First-principles data

Calculations on beryllium hydride (BeH₂) in P3₁21, No. 152 with DFT-PBEsol yield a calculated Eg^dir of 5.696 eV.
Calculations on MgZnSe2 in P3m1 with DFT-PBEsol yield a lowest zone-center optical phonon frequency (negative if imaginary) of 37.01 cm-1, an average ε∞ of 5.929 and an orientationally averaged refractive index in the long-wavelength limit of 2.435.
With DFT-PBE, we obtain for Ag₂Sb₂O₃Se₃ in R3, No. 146 (at a pressure of 4 GPa) a density of states within about 0.2 eV of the Fermi energy of 0.087 states/eV per atom.
With DFT-r2SCAN, we obtain for Y₂HfTiO₇ in Cm, No. 8 a shortest Y–X distance (X in the first shell) of 2.191 Å and a distance from yttrium to the furthest atom in its first coordination sphere of 2.602 Å.